Calculated properties

With r2SCAN, we obtain for Cs2Sn2O3 (No. 199) a formation energy per atom of -1.57 eV per atom.
With derived from HSE06, and from the study of a defect (r2SCAN+rVV10, against HSE06's band edges), we obtain for a F_O center in P4O6 (No. 11) an E_f(ionized donor, EF = E_CBM) of 3.26 eV.
With r2SCAN, we obtain for a (0 0 1)-oriented Ta2NbBi surface (No. 129) a specific surface energy of 0.11 J m-2.
With HSE06, we obtain for Cs2AgBiBr6 double perovskite a calculated band gap of 2.07 eV. Experimentally, it has a band gap of 2.19 eV (elpasolite (double perovskite), powder, indirect).
Calculations on CuSn2As3 (No. 9) with r2SCAN+rVV10 yield a net spin moment of 0.00 μ_B/atom.
Calculations on Dy4O5S (No. 164) with r2SCAN yield a V/N of 14.8 Å³ per atom.
With r2SCAN, we obtain for Ba8V15ReO40(SeO3)8 (No. 6) (remark: the magnetic order is undecided) a net spin moment of 0.02 μ_B/atom.
With HSE06, we obtain for In2GaAlO6 (No. 187) a calculated minimum direct energy gap of 3.87 eV and a calculated SOC-corrected band gap of 3.55 eV.